Simulation summary

r2SCAN run on WReS4, two-dimensional (2D) nanosheet, +2% uniaxial strain along a shortest lattice vector finished: in-plane transverse strain = -1.051 %